Simulation summary

W (110), bare, isopropoxodimethylaluminium adsorbed on a full inhibitor layer of aniline (bound by aniline → C6H6N* + ½ H2; 2.7 per nm²), 1.48 nm² supercell
functional: r²SCAN+rVV10
remark: not checked against measurements
ΔE_ads for the molecularly adsorbed state (negative = stable): -1.36 eV

methylated amorphous SiO2 (a model of SiOCH), with 2.8 Si-CH3 and 1.4 OH per nm², carrying the product of Mo(CO)6 → Mo(CO)5* + CO, H2 adsorbed, 1.45 nm² cell
functional: HSE06-D3(BJ)//r²SCAN+rVV10
remark: not checked against measurements; one patch of a glass that a learned potential made; the slab may have a lower form
ΔE_ads for the molecularly adsorbed state (negative = stable): -0.12 eV

amorphous HfO2 film surface with an areal OH density of 6.7/nm², Hf(NO3)4 adsorbed on a full inhibitor layer of butanethiol (bound by BuSH + OH* → C4H9S* + H2O; 3.3 per nm²), less one molecule per cell,, 1.19 nm² supercell
functional: rev-vdW-DF2//r²SCAN+rVV10
remark: not checked against measurements; one patch of a glass that a learned potential made
ΔE_ads for the molecularly adsorbed state (negative = stable): -1.44 eV

bare TiN(100), MoCl5 adsorbed on a full inhibitor layer of iodoethane (bound by EtI → C2H5* + I*; 1.7 per nm²), less one molecule per cell,, 1.78 nm² cell
functional: rev-vdW-DF2//r²SCAN+rVV10
remark: not checked against measurements; its electronic state is in doubt; the inhibitors move aside, over an unknown barrier
ΔE_ads for the molecularly adsorbed state (negative = stable): -5.44 eV

Pt (111), bare, H2 adsorbed on a full inhibitor layer of acetic acid (bound by AcOH → C2H3O2* + ½ H2; 7.2 per nm²), 1.67 nm² supercell
functional: optB88-vdW//r²SCAN+rVV10
remark: r2SCAN+rVV10 missed its lab check on layers' densities and losses; a bond of the adsorbed molecule is much longer than in the gas
ΔE_ads for the molecularly adsorbed state (negative = stable): 0.15 eV

a-Ta2O5 (4.7 OH nm⁻²) bearing O-Ru(cymene)(chd·H)* from O-H* + Ru(cymene)(chd) → O-Ru(cymene)(chd·H)*, H2 adsorbed, 1.27 nm² supercell
functional: rev-vdW-DF2//r²SCAN+rVV10
remark: not checked against measurements; one patch of a glass that a learned potential made; the slab has a lower form
ΔE_ads for the molecularly adsorbed state (negative = stable): -0.12 eV

amorphous InGaZnO4 film surface with an areal OH density of 6.9/nm², RuO4 adsorbed, 1.16 nm² supercell
functional: HSE06-D3(BJ)//r²SCAN+rVV10
remark: not checked against measurements; one patch of a glass that a learned potential made; the slab has a lower form
ΔE_ads for the molecularly adsorbed state (negative = stable): -0.83 eV

amorphous MoO3 with 4.1 OH/nm² (model of the native oxide on Mo), tricarbonyl(trimethylenemethane)ruthenium adsorbed on a full inhibitor layer of ethanol (bound by EtOH + OH* → C2H5O* + H2O; 3.4 per nm²), 1.46 nm² supercell
functional: HSE06-D3(BJ)//r²SCAN+rVV10
remark: not checked against measurements; one patch of a glass that a learned potential made
ΔE_ads for the molecularly adsorbed state (negative = stable): -0.76 eV

Ru (0001), bare, tris(acetylacetonato)iridium adsorbed on a full inhibitor layer of (dimethylamino)trimethylsilane (bound by SiMe3(NMe2) → SiC5H14N* + ½ H2; 1.9 per nm²), less one molecule per cell,, 1.57 nm² supercell
functional: r²SCAN+rVV10
remark: not checked against measurements
ΔE_ads for the molecularly adsorbed state (negative = stable): -1.45 eV

wurtzite CoO(0001) with 5.7 bridging OH per nm² (a model of native cobalt oxide), MoO2Cl2 adsorbed on a full inhibitor layer of acetylacetone (enol) (bound by Hacac + OH* → C5H7O2* + H2O; 2.8 per nm²), less one molecule per cell,, 1.40 nm² supercell
functional: HSE06-D3(BJ)//r²SCAN+rVV10
remark: not checked against measurements; includes a rearrangement of the surface
ΔE_ads for the molecularly adsorbed state (negative = stable): -3.30 eV

bare CoSi2(111) slab with a Si-Co-Si top trilayer, tetrakis(dimethylamido)hafnium adsorbed on a full inhibitor layer of butanethiol (bound by BuSH → C4H9S* + H*; 3.6 per nm²), less one molecule per cell,, 1.10 nm² supercell
functional: optB88-vdW//r²SCAN+rVV10
remark: not checked against measurements
ΔE_ads for the molecularly adsorbed state (negative = stable): -1.39 eV

amorphous Al2O3 film surface with an areal OH density of 7.2/nm², bis(acetylacetonato)dioxomolybdenum adsorbed on a full inhibitor layer of bis(dimethylamino)dimethylsilane (bound by SiMe2(NMe2)2 + H* → SiC4H12N* + C2H7N; 1.8 per nm²), less one molecule per cell,, 1.11 nm² supercell
functional: rev-vdW-DF2//r²SCAN+rVV10
remark: not checked against measurements; crowded by its periodic images; one patch of a glass that a learned potential made; the slab has a lower form
ΔE_ads for the molecularly adsorbed state (negative = stable): -1.70 eV

a-Si3N4 slab terminated by NH2 (4.3 nm⁻²) and NH (4.3 nm⁻²), tetrakis(dimethylamido)hafnium adsorbed on a full inhibitor layer of octylphosphonic acid (bound by OctPO3H2 + NH2* → PC8H18O3* + NH3; 4.3 per nm²), less one molecule per cell,, 1.16 nm² supercell
functional: optB88-vdW//r²SCAN+rVV10
remark: not checked against measurements; one patch of a glass that a learned potential made; the reference layer relaxed to a lower form; the slab has a lower form
ΔE_ads for the molecularly adsorbed state (negative = stable): -0.93 eV

Si0.5Ge0.5(100) surface with each dimer's Si bearing OH and its Ge bearing H, on alternate sides of the dimer row, tetrakis(dimethylamido)hafnium adsorbed on a full inhibitor layer of (dimethylamino)trimethylsilane (bound by SiMe3(NMe2) + H* → SiC3H9* + C2H7N; 3.3 per nm²), 1.22 nm² supercell
functional: r²SCAN+rVV10
remark: not checked against measurements; one random arrangement of the alloy
ΔE_ads for the molecularly adsorbed state (negative = stable): -0.62 eV

Cu (111), bare, tricarbonyl(trimethylenemethane)ruthenium adsorbed on a full inhibitor layer of 1,2,4-triazole (bound by triazole → C2H2N3* + ½ H2; 5.4 per nm²), 1.48 nm² supercell
functional: optB88-vdW//r²SCAN+rVV10
remark: not checked against measurements
ΔE_ads for the molecularly adsorbed state (negative = stable): -0.58 eV

GaN(0001), with OH on three in four of the top Ga atoms and H2O on the rest, tricarbonyl(trimethylenemethane)ruthenium adsorbed, 1.05 nm² cell
functional: r²SCAN+rVV10
remark: not checked against measurements; the polar slab has an unscreened field; the slab has a lower form
ΔE_ads for the molecularly adsorbed state (negative = stable): -0.53 eV

Si(100)-(2×1), with one NH2 and one H on each dimer, and every NH2 on the same side of the row, tetrakis(dimethylamido)hafnium adsorbed on a full inhibitor layer of butanethiol (bound by BuSH + NH2* → C4H9S* + NH3; 3.4 per nm²), 1.18 nm² cell
functional: optB88-vdW//r²SCAN+rVV10
remark: not checked against measurements
ΔE_ads for the molecularly adsorbed state (negative = stable): -0.92 eV

bare Ir(111), HfCl4 adsorbed on a full inhibitor layer of butanethiol (bound by BuSH → C4H9S* + ½ H2; 5.7 per nm²), 1.59 nm² cell
functional: r²SCAN+rVV10
remark: not checked against measurements
ΔE_ads for the molecularly adsorbed state (negative = stable): -0.30 eV

bare cubic TaN(100), distorted, bis(acetylacetonato)dioxomolybdenum adsorbed, 1.54 nm² cell
functional: r²SCAN+rVV10
remark: not checked against measurements; a structure isn't fully relaxed; crowded by its periodic images; the adsorbed molecule has a nearly broken bond; the ideal slab's distortion is peculiar to this cell
ΔE_ads for the molecularly adsorbed state (negative = stable): -8.20 eV

Mo (110), bare, Mo(CO)6 adsorbed on a full inhibitor layer of 1,2,4-triazole (bound by triazole → C2H3N3*; 2.6 per nm²), less one molecule per cell,, 1.54 nm² supercell
functional: r²SCAN+rVV10
remark: not checked against measurements; the adsorbed molecule has taken so much charge that it has all but reacted
ΔE_ads for the molecularly adsorbed state (negative = stable): -4.20 eV

hydroxylated m-ZrO2(-111) with 4.5 bridging OH/nm², (2,4-dimethylpentadienyl)(ethylcyclopentadienyl)ruthenium adsorbed, 1.33 nm² supercell
functional: ωB97M-V//r²SCAN+rVV10
remark: not checked against measurements
ΔE_ads for the molecularly adsorbed state (negative = stable): -1.15 eV

(0001)-oriented 4H-SiC whose topmost Si atoms each carry one chemisorbed H, (1-ethyl-1,4-cyclohexadiene)(ethylbenzene)ruthenium adsorbed, 0.98 nm² supercell
functional: r²SCAN+rVV10
remark: not checked against measurements; crowded by its periodic images; on the hexagonally stacked one of this polytype's two terraces
ΔE_ads for the molecularly adsorbed state (negative = stable): -0.72 eV